{"compound": "4H-SiC", "system": "interstitial C paired with a Sc dopant on a Si site, 4H polytype, charge -2, spin 1/2, on the quasi-cubic site of Si, about Cs symmetry, nucleus: Si with 5 C at 1.86 to 1.94 Å, 1.86 Å from the atom with the most spin", "method": "PBEsol on HSE06 geometries", "remark": "the isotropic part lacks core polarization", "isotropic part of the ²⁹Si hyperfine tensor [MHz]": 18.1, "anisotropic ²⁹Si hyperfine constant b (A∥ = a + 2b) [MHz]": -1.11}
{"compound": "diamond cubic Si", "space_group": "Fd-3m", "system": "interstitial Ti, charge 0, spin 1, about C3v symmetry, nucleus: Si with 4 Si at 2.33 to 2.41 Å and 1 Ti at 2.47 Å, 2.47 Å from the atom with the most spin, mean of 3 alike", "method": "DD-PBE0 on HSE06 geometries", "remark": "the ground state is unsure; rough, as it's sensitive to the k-mesh; the isotropic part lacks core polarization", "isotropic part of the ²⁹Si hyperfine tensor [MHz]": 2.32, "anisotropic ²⁹Si hyperfine constant b (A∥ = a + 2b) [MHz]": -1.00}
{"compound": "β-Si3N4", "space_group": "P63/m", "system": "Nb on Si's site, charge -1, spin 1, about Cs symmetry, nucleus: Si with 4 N at 1.66 to 1.76 Å, 3.03 Å from the atom with the most spin, mean of 2 alike", "method": "DD-PBE0 on HSE06 geometries", "remark": "the isotropic part lacks core polarization", "isotropic part of the ²⁹Si hyperfine tensor [MHz]": -15.1, "anisotropic ²⁹Si hyperfine constant b (A∥ = a + 2b) [MHz]": -0.87}
{"compound": "argutite (GeO2)", "system": "Ge vacancy defect paired with a Si dopant on a Ge site, charge -2, spin 1, about C1 symmetry, nucleus: Si with 6 O at 1.76 to 1.81 Å, part of the defect, 5.4 Å from the atom with the most spin", "method": "HSE06", "remark": "the isotropic part lacks core polarization", "isotropic part of the ²⁹Si hyperfine tensor [MHz]": 12.4, "anisotropic ²⁹Si hyperfine constant b (A∥ = a + 2b) [MHz]": -0.42}
{"compound": "sapphire (Al2O3)", "system": "Si dopant on an Al site paired with a C dopant on an Al site, charge -1, spin 1/2, about C1 symmetry, nucleus: Si with 3 O at 1.61 to 1.63 Å and 1 C at 1.79 Å, part of the defect, 1.79 Å from the atom with the most spin", "method": "HSE06", "remark": "the isotropic part lacks core polarization", "isotropic part of the ²⁹Si hyperfine tensor [MHz]": 7.61, "anisotropic ²⁹Si hyperfine constant b (A∥ = a + 2b) [MHz]": -2.95}
{"compound": "wurtzite AlN", "system": "Ti dopant on an Al site paired with a Si dopant on an Al site, charge -1, spin 3/2, about C1 symmetry, nucleus: Si with 4 N at 1.68 to 1.79 Å, part of the defect, 3.21 Å from the atom with the most spin", "method": "PBEsol on HSE06 geometries", "remark": "the isotropic part lacks core polarization", "isotropic part of the ²⁹Si hyperfine tensor [MHz]": -36.8, "anisotropic ²⁹Si hyperfine constant b (A∥ = a + 2b) [MHz]": -0.67}
{"compound": "zinc-blende GaP", "space_group": "F-43m", "system": "Si on Ga's site next to a vacancy of P, charge -1, spin 1/2, about C1 symmetry, nucleus: Si with 3 P at 2.32 to 2.36 Å, part of the defect, 3.49 Å from the atom with the most spin", "method": "HSE06", "remark": "a lower, rearranged state exists; the isotropic part lacks core polarization", "isotropic part of the ²⁹Si hyperfine tensor [MHz]": -101, "anisotropic ²⁹Si hyperfine constant b (A∥ = a + 2b) [MHz]": -4.47}
{"compound": "zinc-blende SiGe", "space_group": "F-43m", "system": "Tc dopant on a Si site, an ordered alloy, charge 0, spin 1/2, about D2d symmetry, nucleus: Si with 4 Ge at 2.40 Å, 7.84 Å from the atom with the most spin, mean of 4 alike", "method": "r²SCAN on HSE06 geometries", "remark": "the isotropic part lacks core polarization", "isotropic part of the ²⁹Si hyperfine tensor [MHz]": -1.51, "anisotropic ²⁹Si hyperfine constant b (A∥ = a + 2b) [MHz]": -0.25}
{"compound": "c-BN", "system": "Si dopant on a B site paired with a Mg dopant on a B site, charge +1, spin 1/2, about Cs symmetry, nucleus: Si with 4 N at 1.65 to 1.69 Å, part of the defect, 4.29 Å from the atom with the most spin", "method": "HSE06", "remark": "the isotropic part lacks core polarization", "isotropic part of the ²⁹Si hyperfine tensor [MHz]": 1.29, "anisotropic ²⁹Si hyperfine constant b (A∥ = a + 2b) [MHz]": -0.43}
{"compound": "hexagonal La2O3", "space_group": "P-3m1", "system": "Si on La's site next to Sr on La's site, charge +1, spin 1/2, about C1 symmetry, nucleus: Si with 4 O at 1.65 to 1.67 Å, part of the defect, 3.4 Å from the atom with the most spin", "method": "PBEsol on HSE06 geometries", "remark": "a lower, rearranged state exists; the isotropic part lacks core polarization", "isotropic part of the ²⁹Si hyperfine tensor [MHz]": 4.09, "anisotropic ²⁹Si hyperfine constant b (A∥ = a + 2b) [MHz]": -0.33}
{"compound": "monoclinic HfO2", "space_group": "P21/c", "system": "Si on Hf's site next to W on Hf's site, charge +1, spin 1/2, about C1 symmetry, nucleus: Si with 4 O at 1.64 to 1.71 Å, part of the defect, 3.82 Å from the atom with the most spin", "method": "DD-PBE0 on HSE06 geometries", "remark": "the isotropic part lacks core polarization", "isotropic part of the ²⁹Si hyperfine tensor [MHz]": -0.54, "anisotropic ²⁹Si hyperfine constant b (A∥ = a + 2b) [MHz]": -0.29}
{"compound": "alpha-quartz SiO2", "space_group": "P3221", "system": "S dopant on an O site paired with a S dopant on an O site, charge +1, spin 1/2, about C2 symmetry, nucleus: Si with 3 O at 1.59 to 1.60 Å and 1 S at 2.13 Å, 2.13 Å from the atom with the most spin, mean of 2 alike", "method": "DD-PBE0 on HSE06 geometries", "remark": "the isotropic part lacks core polarization", "isotropic part of the ²⁹Si hyperfine tensor [MHz]": 15.0, "anisotropic ²⁹Si hyperfine constant b (A∥ = a + 2b) [MHz]": -0.70}
{"compound": "HfZrO4", "space_group": "Pc", "system": "Sr dopant on a Hf site paired with a Si dopant on a Hf site, polar orthorhombic phase, Hf and Zr in alternate (001) planes, charge -1, spin 1/2, about C1 symmetry, nucleus: Si with 4 O at 1.66 to 1.68 Å, part of the defect, 3.02 Å from the atom with the most spin", "method": "HSE06", "remark": "this charge is never the stable one; the isotropic part lacks core polarization", "isotropic part of the ²⁹Si hyperfine tensor [MHz]": 14.6, "anisotropic ²⁹Si hyperfine constant b (A∥ = a + 2b) [MHz]": -0.57}
{"compound": "HfSiO4", "space_group": "I41/amd", "system": "La on Hf's site next to P on Si's site, charge +1, spin 1/2, about C2v symmetry, nucleus: Si with 4 O at 1.61 to 1.62 Å, 1.62 Å from the atom with the most spin", "method": "r²SCAN on HSE06 geometries", "remark": "not a gapped ground state in this method; the isotropic part lacks core polarization", "isotropic part of the ²⁹Si hyperfine tensor [MHz]": 11.2, "anisotropic ²⁹Si hyperfine constant b (A∥ = a + 2b) [MHz]": -0.03}
{"compound": "zircon (ZrSiO4)", "system": "O vacancy defect paired with a La dopant on a Zr site, charge 0, spin 1/2, about Cs symmetry, nucleus: Si with 3 O at 1.61 to 1.62 Å, with the most spin", "method": "r²SCAN on HSE06 geometries", "remark": "this charge is never the stable one; the isotropic part lacks core polarization", "isotropic part of the ²⁹Si hyperfine tensor [MHz]": -545, "anisotropic ²⁹Si hyperfine constant b (A∥ = a + 2b) [MHz]": -42.7}
{"compound": "sinoite (Si2N2O)", "system": "Mn dopant on a Si site, charge 0, spin 3/2, about C1 symmetry, nucleus: Si with 1 O at 1.62 Å and 3 N at 1.71 to 1.73 Å, 3.03 Å from the atom with the most spin", "method": "r²SCAN on HSE06 geometries", "remark": "the isotropic part lacks core polarization", "isotropic part of the ²⁹Si hyperfine tensor [MHz]": -6.53, "anisotropic ²⁹Si hyperfine constant b (A∥ = a + 2b) [MHz]": -0.90}
{"compound": "monoclinic ZrO2", "space_group": "P21/c", "system": "Si dopant on a Zr site paired with a Mg dopant on a Zr site, charge -1, spin 1/2, about C1 symmetry, nucleus: Si with 4 O at 1.60 to 1.68 Å, part of the defect, 3.28 Å from the atom with the most spin", "method": "DD-PBE0 on HSE06 geometries", "remark": "this charge is never the stable one; the isotropic part lacks core polarization", "isotropic part of the ²⁹Si hyperfine tensor [MHz]": 1.52, "anisotropic ²⁹Si hyperfine constant b (A∥ = a + 2b) [MHz]": -0.44}